* GaZnPO in Pna21, no. 33: r2SCAN+rVV10 ρ 4.92 g cm⁻³, energy relative to the most stable decomposition products 142 meV/atom, cohesive energy of the solid 3.75 eV per atom
* AuMnF3 in P1, no. 1: r2SCAN+U ρ 7.48 g cm⁻³, energy relative to the most stable decomposition products 40 meV/atom, total DOS at the Fermi energy 0.09 per eV per atom
* KNa2Ca4Fe8As8P4 in P-1: r2SCAN ρ 4.50 g cm⁻³, cohesive energy of the solid 3.79 eV per atom, total DOS at the Fermi energy 0.292 per eV per atom
* ZrFeO4 in P21/c, no. 14: r2SCAN+U ρ 5.43 g cm⁻³, energy relative to the most stable decomposition products 108 meV/atom
* Rh5As2 in R-3, no. 148: r2SCAN+rVV10 ρ 10.25 g cm⁻³, energy relative to the most stable decomposition products 123 meV/atom, cohesive energy of the solid 5.36 eV per atom, total DOS at the Fermi energy 0.50 per eV per atom
* SrAg2SnO4 in C2/m: r2SCAN ρ 6.09 g cm⁻³, energy relative to the most stable decomposition products 79 meV/atom, cohesive energy of the solid 4.30 eV per atom
* Co3CuO4 in I-42m, no. 121: r2SCAN+U ρ 5.47 g cm⁻³, energy relative to the most stable decomposition products 90 meV/atom
* Ti3Se in Pm-3n, no. 223: r2SCAN ρ 5.89 g cm⁻³, energy relative to the most stable decomposition products 297 meV/atom, cohesive energy of the solid 4.55 eV per atom, total DOS at the Fermi energy 1.19 per eV per atom